Calculated properties

Q: What does GAM give for a (101) film of Ti4SiBi2 (about 9 Å thick (on the ordered crystal's own axes))?
A: The mean density of states in a window of roughly ±0.2 eV centred on E_F is 1.258 states/eV per atom.